Computed values

A neutral Sb vacancy in Pd5Cu2Sb [C2/m] (32-atom cell) was studied in MS1 (remark: doubtful: the average over energy may be far from the value at the Fermi level itself, and can even change the other way), where its DOS near E_F (about ±0.4 eV) equals 0.734 states/eV per atom. Ca3STe2 [P6_3/mmc, hexagonal] was studied in PBEsol+D3(BJ), where its enthalpy of formation equals -1.92 eV atom⁻¹. NaScAsPO7 [P1, triclinic] was studied in LDA, where its theoretical E_gap equals 4.10 eV. Within HSE06, the (010) surface plane of V2TiO5 [Cmcm, orthorhombic] (9.6 Å thin film) is found to have a maximum spin magnetic moment on a single atom of 1.623 Bohr magnetons.